With r²SCAN and r²SCAN+rVV10, we obtain for C5H5N2NaO4 (space group P-1, no. 2) a max. polar LO freq. of 3640 1/cm.
With r²SCAN and r²SCAN+rVV10, we obtain for α-SnSe (space group Pnma, no. 62) a max. polar LO freq. of 190 1/cm.
Calculations on thortveitite-type Mn2P2O7 (space group C2/m) with PBEsol+U yield a max. polar LO freq. of 1183 1/cm.
Calculations on PdIrF6 (space group R-3) with r²SCAN and HSE06 yield a max. polar LO freq. of 640 1/cm.
With r2SCAN, we obtain for RbBe2B2O4(BO3) (space group Pmn21) a max. polar LO freq. of 1581 1/cm.
With r²SCAN and r²SCAN+rVV10, we obtain for AgGaTeSe (space group Cc) a max. polar LO freq. of 255 1/cm.
Calculations on Ba2CaCu2ZnO6 (space group P4/mmm, no. 123) with r²SCAN and HSE06 yield a max. polar LO freq. of 816 1/cm.
With r²SCAN and r²SCAN+rVV10, we obtain for GaSe2 (space group P1) a max. polar LO freq. of 305 1/cm.
Calculations on Ca3Cr2O8 (space group C2, no. 5) with r²SCAN+U and HSE06 yield a max. polar LO freq. of 983 1/cm.
With r2SCAN, we obtain for CsNH2SO3 (space group P21/c, no. 14) a max. polar LO freq. of 3443 1/cm.
With r2SCAN, we obtain for CaPdTeO6 (space group P-31c, no. 163) a max. polar LO freq. of 696 1/cm.
With r2SCAN, we obtain for La2AgCuO2Te2 (space group P-4m2) a max. polar LO freq. of 504 1/cm.
With r2SCAN, we obtain for RbPbIO6 (space group P6322, no. 182) a max. polar LO freq. of 686 1/cm.
With r2SCAN, we obtain for βII-Li2ZnSiO4 a max. polar LO freq. of 993 1/cm.
Calculations on Tl2ZrSe3 (space group P21/m, no. 11) with r²SCAN and r²SCAN+rVV10 yield a max. polar LO freq. of 249 1/cm.
With r²SCAN and r²SCAN+rVV10, we obtain for Ba3Te2Se (space group P-3m1, no. 164) a max. polar LO freq. of 154 1/cm.
With r²SCAN+U and HSE06, we obtain for LiNi(SO4)F (space group P-1, no. 2) a max. polar LO freq. of 1245 1/cm.
Calculations on BaYCuTe3 (space group Cmcm, no. 63) with r²SCAN and r²SCAN+rVV10 yield a max. polar LO freq. of 200 1/cm.
With r²SCAN and HSE06, we obtain for LiCa3RuO6 (space group R-3c, no. 167) a max. polar LO freq. of 736 1/cm.
Calculations on Si2(CN2)N2 (space group Aea2, no. 41) with r2SCAN yield a max. polar LO freq. of 2478 1/cm.
With r2SCAN, we obtain for LaBN2 (space group P-1, no. 2) a max. polar LO freq. of 1277 1/cm.
With r²SCAN+U and HSE06, we obtain for CaV4O8 (space group Cm, no. 8) a max. polar LO freq. of 792 1/cm.
Calculations on Sr4BiO7 (space group P21, no. 4) with r²SCAN and HSE06 yield a max. polar LO freq. of 640 1/cm.
Calculations on AgCu5F12 (space group P-1) with r²SCAN and HSE06 yield a max. polar LO freq. of 613 1/cm.
Calculations on α-CaZn2(PO4)2 with r2SCAN yield a max. polar LO freq. of 1196 1/cm.
With r2SCAN, we obtain for BaZrO3 (space group R-3c, no. 167) a max. polar LO freq. of 691 1/cm.
With r2SCAN, we obtain for Ba2In2O5 (space group I-42m) a max. polar LO freq. of 714 1/cm.
Calculations on BaSrAg2Te2F2 (space group P4mm, no. 99) with r2SCAN yield a max. polar LO freq. of 326 1/cm.
With r²SCAN+U and HSE06, we obtain for Cu3CoF8 (space group P1, no. 1) a max. polar LO freq. of 651 1/cm.
Calculations on MgS (space group P63mc, no. 186) with r2SCAN yield a max. polar LO freq. of 434 1/cm. Experimentally, MgS (NaCl type, Fm-3m) has a zone-centre LO phonon of 430 cm⁻¹.
Calculations on CaLu2O4 (space group Fd-3m) with r2SCAN yield a max. polar LO freq. of 578 1/cm.
With r2SCAN, we obtain for TiAuIn (space group F-43m) a max. polar LO freq. of 213 1/cm.